According to r2SCAN, BaRuIrO6 [P312] has a total magnetic moment per atom of 0.00 μB per atom.

At the r2SCAN+rVV10 level, AgBiP2S6 [P-1] shows an Ag rms displacement from equilibrium along a, ⟨u_a²⟩^(1/2), at 298 K of 0.134 Å, a b-axis RMS displacement of Ag at 298 K of 0.177 Å, a root mean square atomic displacement (Ag, ∥ c, 298 K) of 0.227 Å, a Bi rms displacement from equilibrium along a, ⟨u_a²⟩^(1/2), at 298 K of 0.112 Å, a b-axis RMS displacement of Bi at 298 K of 0.131 Å and a root mean square atomic displacement (Bi, ∥ c, 298 K) of 0.135 Å.